DFT results

At the r²SCAN+rVV10 level, a surface Mo atom (bonded to 10 Mo, and to C of the adsorbate; level with the adsorbate-free surface's top heavy atom) beside intact adsorbed Ru(EtCp)2 on bare Mo(110) slab (surface concentration Γ = 0.89 nm⁻²) (remark: partly dissociated, with a bond stretched by over 18%) shows a smallest bonded Mo–Mo distance of 2.64 Å, a largest bonded Mo–Mo distance of 3.16 Å and a Mo–C bond length to the adsorbate of 2.38 Å.